Computed values

| Formula | Space group | Case | Functional | Remark | Result |
|---|---|---|---|---|---|
| Ta₄N₃ | I4/mmm, no. 139 | Naᵢ, NaCl-derived structure with ordered structural vacancies | r2SCAN meta-GGA | - | Bader charge of Na 0.66 e; magnetic moment of Na 0 μB; relaxation volume 14.0 Å³; shortest Na-Ta distance 2.25 Å; shortest Na-N distance 2.27 Å |
| MgO | Fm-3m | Na on Mg's site next to a vacancy of O, charge -1, atom: Na with 5 O at 2.22 to 2.24 Å, part of the defect | r2SCAN meta-GGA | leaves out electrons in basins with no nucleus | Bader charge of Na (ground state) 0.80 e |